DFT-r2SCAN predicts that an O atom (bonded to 3 In and 1 Zn; 2.66 Å from the defect) at an O vacancy (charge 0; the missing O was bonded to 3 In and 1 Zn; nearest metals In at 1.7 Å, Zn at 2.0 Å, In at 2.5 Å, In at 2.9 Å and In at 2.9 Å) in low-density amorphous InGaZnO₄ (5.53 g/cm³) (remark: such values missed their lab check; a learned potential made the glass) has an electric quadrupole coupling constant C_Q of the O-17 nucleus of -3.38 MHz and a ηQ of 0.85.